When a free film of θ (C2/m) Al2O3 (bare, from bulk and surface energies alone) is calculated with r2SCAN+rVV10 (remark: this method missed its lab check), the thickness below which it is more stable than the α (corundum, R-3c) phase (at that phase's density) is 3.9 nm.